First-principles data

| crystal | space group | system | functional | remark | result | expt. |
|---|---|---|---|---|---|---|
| RhGe(001) surface | Pnma, orthorhombic | 12.9 Å thick layer | r2SCAN+SOC | doubtful: it includes the strain energy of another functional's geometry | surface energy 1.7 J/m² | - |
| MoPtSe3Te | P3m1, trigonal | neutral Te on the Pt site (TePt), 24-atom simulation cell | rev-vdW-DF2 | - | density of states within about 0.4 eV of the Fermi level 0.441 states/eV per atom | - |
| MnNbGe | P-62m, hexagonal | - | DFT (PBE) | - | net magnetic moment 0.3 μB per atom | - |
| Zn6SnMgO8 | Cm, monoclinic | - | MACE-MPA-0 (machine-learned potential) | - | highest zone-centre vibration of the computed cell 522.4 cm⁻¹ | - |
| HfO2(100) surface | P4_2/nmc, tetragonal | 5.3 Å thick layer | revPBE | - | calculated band gap 2.7 eV | bulk HfO2 (phase not stated): band gap 5.9 eV |
| Ga2ScYO6 | R3, rhombohedral | - | revPBE | - | mean electron effective mass 0.38 electron masses | - |
| Ga6N5P | P3m1, trigonal | O on the N site (ON) (site 3 of 5), 20% O-doped | DFT (PBEsol) | - | density of states within about 0.4 eV of the Fermi level 0.139 states/eV per atom | - |
| TiZrSi4 | Pm, monoclinic | - | rev-vdW-DF2 | - | calculated band gap 0.0 eV | - |
| WS2 | - | vanadium on the W site in a sheet, 14.3% V-doped | DFT-LDA | - | calculated widest gap near the Fermi level 1.625 eV; calculated gap between filled and empty levels 0.000 eV | - |
| AuAgK4SbAs | Cm, monoclinic | - | hybrid DFT (HSE06) | - | calculated band gap 1.5 eV | - |
| Zn6S4SeTe | P3m1, trigonal | Al on the Zn site (AlZn) (site 5 of 6), 16.7% Al-doped | DFT (r2SCAN) | doubtful | net spin moment of the cell 0.432 μB; largest spin moment on one atom 0.092 μB | - |
| AlAuS3(010) surface | Cc, monoclinic | 5.6 Å thick layer | DFT (PBEsol) | - | electron affinity 5.0 eV | - |
| BiSbTe3 | Cm, monoclinic | two-dimensional structure, 1-layer | PBE+D3(BJ) | - | cleavage energy 0.7 J/m² | - |
| GeBiGaSe4 | - | two-dimensional structure | DFT (PBE) | - | mean distance to the nearest neighbour 2.638 Å; height between the outermost atoms 10.53 Å; lattice constant a 3.904 Å; lattice constant b 6.983 Å; mean distance from Ga to its 6 nearest neighbours 2.813 Å | - |
| MoW3TeSe7 | Pm, monoclinic | - | PET-OMAD-S (machine-learned potential) | doubtful: it includes the strain energy of another functional's geometry | formation energy -0.5 eV per atom | - |
| TaNbW2As8 | Cm | - | DFT (PBE) | - | density of states within about 0.4 eV of the Fermi level 0.342 states/eV per atom | - |
| AlRu2Nb(110) surface | P4/mmm, tetragonal | 6.5 Å thick layer | DFT (PBEsol) | doubtful: it includes the strain energy of another functional's geometry | surface energy 2.5 J/m² | - |
| WSi3C4 | P3m1, trigonal | - | DFT (PBE) | - | formation energy 0.0 eV per atom | - |
| Al3GaO6 | R3 | - | SevenNet-0 (machine-learned potential) | - | volume 9 Å³ per atom | - |
| PtTi2Ba4O10 | Cmce, orthorhombic | Nb on the Ti site (NbTi), 1/4 substitution | DFT (r2SCAN) | doubtful: it includes the strain energy of another functional's geometry | substitution energy 1.7 eV | - |
| rutile VO2(100) surface | - | 11.3 Å thick layer | r2SCAN+rVV10 | doubtful: it includes the strain energy of another functional's geometry | surface energy 0.9 J/m² | - |
| AlLiSi | P4/nmm, tetragonal | - | DFT (PBEsol) | - | formation energy -0.1 eV per atom | - |
| zinc-blende BP | F-43m | (110) surface, 19.2 Å film | DFT (PBEsol) | - | mean distance to the nearest neighbour 1.940 Å; distance between the film's outermost nuclei 17.85 Å; shortest distance between two atoms 1.888 Å | - |
| NaI | - | (110) slab, ca. 11 Å thick, outermost sodium exchanged for lithium | PBEsol+D3(BJ) | - | ionization potential 5.8 eV | - |
| Li2NaKTe2 | Pmma, orthorhombic | neutral K vacancy defect (VK), 24-atom simulation cell | DFT (PBEsol) | - | calculated widest gap near the Fermi level 2.039 eV; calculated gap between filled and empty levels 0.000 eV | - |
| Sn2GeSiO8 | P2/m, monoclinic | - | MACE-MPA-0 (machine-learned potential) | - | formation energy -2.0 eV per atom | - |
| Al4As3Sb | Pmm2, orthorhombic | Se on the Sb site (SeSb), 1/4 substitution | DFT (PBEsol) | - | calculated widest gap near the Fermi level 0.875 eV; calculated gap between filled and empty levels 0.000 eV | - |
| SnSiGe2 | R3m | neutral Ge-on-Si antisite (site 2 of 2), 32-atom cell | DFT (PBEsol) | - | density of states within about 0.4 eV of the Fermi level 0.090 states/eV per atom | - |
| NiAs-type CrTe | P63/mmc | (11-20) surface, 4.0 Å film | DFT (PBE) | - | net magnetic moment 2.0 μB per atom | - |
| Cd2Zn3S4Se | Cm, monoclinic | - | Stillinger-Weber (force field) | - | bulk modulus 72 GPa | - |
| CrBr2 | C2/m, monoclinic | two-dimensional structure, 1-layer | r2SCAN+rVV10 | not the ground state | electron affinity 4.3 eV | - |
| MoPt | - | (100) film, about 11 Å thick ({0001} on the underlying hexagonal axes), with Co for the outermost Mo | DFT-LDA | - | density of states within about 0.2 eV of the Fermi level 1.132 states/eV per atom; spin polarisation near the Fermi level -28.20 %; largest spin moment on one atom 1.705 μB | - |